Calculated properties

* monoclinic BaSbSe<sub>2</sub>F [P2<sub>1</sub>/c, #14]: EV93 (remark: doubtful: differences from other cells or methods may come from unequal k-meshes, smearings or other settings) mean electron mass 0.44 electron masses
* montroydite (HgO) [Pnma, #62], Bi incorporated on the Hg sublattice, 1 in 16: r2SCAN+D3(BJ) (remark: doubtful) lattice constant b 5.438 Å
* monoclinic InAl<sub>3</sub>P<sub>2</sub>As<sub>2</sub> [Pm, #6], neutral P interstitial, 32-atom cell: r2SCAN meta-GGA (remark: doubtful) net spin moment of the cell 0.333 μB, largest spin moment on one atom 0.064 μB
* monoclinic Ge<sub>8</sub>SSe<sub>3</sub>Te<sub>4</sub> [Pm, #6], neutral vacancy on the Ge sublattice (site 5 of 8), 32-atom cell, from the pure elements: SevenNet-l3i5 (machine-learned potential) (remark: doubtful: it includes the strain energy of another functional's geometry) defect formation energy 0.1 eV
* BiSb<sub>2</sub>GaSe<sub>6</sub>, two-dimensional crystal: SOGGA ionization potential 5.2 eV
* ScCl [R-3m], sheet, 3 layers: r2SCAN+D3(BJ) mean distance to the nearest neighbour 2.569 Å, height between the outermost atoms 23.28 Å, mean spacing of the layers 8.778 Å
* tetragonal Ti<sub>3</sub>Ag [P4/nmm, #129], (100) face, 8.6 Å film: HSE03 density of states within about 0.2 eV of the Fermi level 0.742 states/eV per atom
* Ir4BiAs3S4 [R3]: PET-OMAD-S (machine-learned potential) energy of formation -0.5 eV per atom